Task: estimate the DFT (r2SCAN) result for the point defect V_{Ge}^{×} (site 4 of 6) in ordered Sn0.1Ge0.6Si0.3 [R3m, No. 160] (30-atom supercell).
Answer: N(E) within ~0.4 eV of E_F 0.187 states/eV per atom

Q: What does DFT (PBE) give for Bi substituting for Nb (site 2 of 2) in TaNb3N4 [Imm2] (16.7% Bi) (remark: doubtful: the average over energy may be far from the value at the Fermi level itself, and can even change the other way)?
A: The N(E) within ~0.4 eV of E_F is 0.251 states/eV per atom.

Q: What does GFN1-xTB (tight binding) give for Nb2W2S7Se [P3m1, No. 156] (remark: doubtful: the average over energy may be far from the value at the Fermi level itself, and can even change the other way)?
A: The N(E) within ~0.4 eV of E_F is 0.533 states/eV per atom.

Task: estimate the DFT (PBEsol) result for the point defect Bi_{Te} in frohbergite (FeTe2) (1/16 substitution).
Answer: N(E) within ~0.4 eV of E_F 0.389 states/eV per atom

Task: estimate the DFT (PBEsol) result for Sn substituting for In (site 6 of 6) in In6N5P [P3m1] (5.56% Sn).
Answer: N(E) within ~0.4 eV of E_F 0.095 states/eV per atom

Q: What does DFT (PBE) give for titanium gallium aluminum carbide (Ti4GaAlC2) [P-6m2, No. 187]?
A: The N(E) within ~0.4 eV of E_F is 0.396 states/eV per atom.

Task: estimate the DFT-LDA result for the point defect V_{Hf}^{×} (site 1 of 3) in Hf3Zr3CN5 [Cm, No. 8] (36-atom supercell).
Answer: N(E) within ~0.4 eV of E_F 0.285 states/eV per atom

Task: estimate the DFT (PBE) result for W2MoGe2Si4 [Imm2, No. 44].
Answer: N(E) within ~0.4 eV of E_F 0.181 states/eV per atom